Calculated properties

With DFT-HSE06, we obtain for a Zn dopant on a Mg site (Zn_{Mg}) in orthorhombic MgHg2Te3 in Imm2, no. 44 (1 in 5) a theoretical widest gap near the Fermi level of 0.848 eV and a theoretical gap between filled and empty levels of 0.848 eV.